Within optB88-vdW, a (110) slab of zinc-blende Sn₀.₅Ge₀.₅ (H-capped slab of thickness 6.6 Å) is found to have an EA of 4.02 eV.
A (110) slab of ordered In₀.₅Al₀.₅As₀.₅Sb₀.₅ (P222₁, no. 17) (d_slab = 13.1 Å) was studied in HSE06@PBE, where its EA equals 3.86 eV.
A (010) slab of palladium disulfide (PdS₂) (Pbca, no. 61) (d_slab = 5.6 Å) was studied in GGA-PBEsol, where its EA equals 4.90 eV.
Within r²SCAN, a (001) slab of rock-salt silver monochloride (d_slab = 16.3 Å) is found to have an EA of 4.01 eV. As measured, AgCl (Fm-3m) has an electron affinity of 3 eV.